First-principles data

MgPt$_{2}$Ni in P4/mmm, spins antiparallel between neighbouring (100) planes
functional: PBEsol+SOC
remark: doubtful
magnetization M: 0.00 μB per atom

CrNi in P4/mmm, same cell size and shape as CrPt
functional: SCAN
magnetization M: 0.22 μB per atom

CoOF in P4$_{1}$2$_{1}$2, 90° spin spiral
functional: LDA
magnetization M: 0.00 μB per atom

UAg$_{2}$Ge$_{2}$ in I4/mmm
functional: r2SCAN-L
magnetization M: 0.57 μB per atom

Eu$_{2}$MgZnAl$_{6}$ in C222
functional: r²SCAN
magnetization M: 1.40 μB per atom

MoCo$_{5}$Al$_{2}$ in R$\bar{3}$m
functional: PBEsol
remark: doubtful
magnetization M: 0.75 μB per atom

NiRhPdGa in F$\bar{4}$3m
functional: LDA (VWN)
magnetization M: 0.17 μB per atom

FeVO$_{4}$-IV
functional: r²SCAN
magnetization M: 0.83 μB per atom